Simulation summary

Q: What does r2SCAN+rVV10 with HSE06 band edges give for Fm-3m BaTe(100) on Fm-3m GeTe(111)?
A: The valence band offset ΔEv (positive if lower in GeTe) is -1.10 eV and the conduction band offset ΔEc (positive if lower in GeTe) is 0.660 eV.

Q: What does r2SCAN+rVV10 with HSE06 band edges give for a Fm-3m CaF2(111)/I-42d AgAlS2(101) stack?
A: The valence band offset ΔEv (positive if lower in AgAlS2) is -4.71 eV and the conduction band offset ΔEc (positive if lower in AgAlS2) is 1.59 eV.

Task: estimate the r2SCAN+rVV10 with HSE06 band edges result for a Fm-3m KF(100)/P21/m PbTi3O7(100) stack.
Answer: valence band offset ΔEv (positive if lower in PbTi3O7) -3.34 eV and conduction band offset ΔEc (positive if lower in PbTi3O7) 1.77 eV

Task: estimate the r2SCAN+rVV10 with HSE06 band edges result for Pm-3m CsCl(110) on Pm-3m CsPbCl3(110).
Answer: valence band offset ΔEv (positive if lower in CsPbCl3) -2.01 eV and conduction band offset ΔEc (positive if lower in CsPbCl3) 3.03 eV

Task: estimate the r2SCAN+rVV10 with HSE06 band edges result for a Fm-3m BaF2(111)/R-3m Sb2Te3(0001) stack.
Answer: valence band offset ΔEv (positive if lower in Sb2Te3) -4.24 eV and conduction band offset ΔEc (positive if lower in Sb2Te3) 4.38 eV

Task: estimate the r2SCAN+rVV10 with HSE06 band edges result for P63/mmc MoS2(0001) on Fm-3m ZrO2(111).
Answer: valence band offset ΔEv (positive if lower in ZrO2) 2.23 eV and conduction band offset ΔEc (positive if lower in ZrO2) -1.32 eV

Q: What does r2SCAN+rVV10 with HSE06 band edges give for a Fm-3m Na2Te(110)/R-3m KPrS2(10-14) stack (remark: 4f levels left out)?
A: The valence band offset ΔEv (positive if lower in KPrS2) is 0.488 eV and the conduction band offset ΔEc (positive if lower in KPrS2) is 0.132 eV.

Task: estimate the r2SCAN+rVV10 with HSE06 band edges result for a F-43m ZnS(100)/I41/a SrZnF4(001) stack.
Answer: valence band offset ΔEv (positive if lower in SrZnF4) 4.67 eV and conduction band offset ΔEc (positive if lower in SrZnF4) 0.421 eV